DFT results

Crystal & Symmetry & Method & Formation energy [eV per atom] \\
\hline
EuHfF7 & P21 & r2SCAN & -4.05 \\
Ti5Cu8Ga3 & Pmmm & r2SCAN & -0.21 \\
MgSc$_{2}$WTe$_{6}$ & P$\bar{1}$ & r2SCAN & -0.91 \\
GdIrO3 & R-3 & r2SCAN & -2.04 \\
TiRe & Pm-3m & r2SCAN & -0.43 \\
AgFeO(SeO$_{3}$) & Pbca & r²SCAN+U+rVV10 & -1.04 \\
RhSCl & P6$_{3}$mc & r2SCAN & -0.76 \\
Y$_{4}$RuTe & Pnma & r2SCAN & -0.70 \\
YNbO$_{3}$ & I4/mmm & r2SCAN & -3.05 \\
K$_{14}$(Se$_{3}$)(PO$_{4}$)$_{4}$ & P1 & r2SCAN & -2.18 \\
Sb3Te5 & Cm & r²SCAN+rVV10 & -0.11 \\
Fe$_{2}$ZrS$_{7}$ & Pmn2$_{1}$ & r²SCAN+rVV10 & -0.74 \\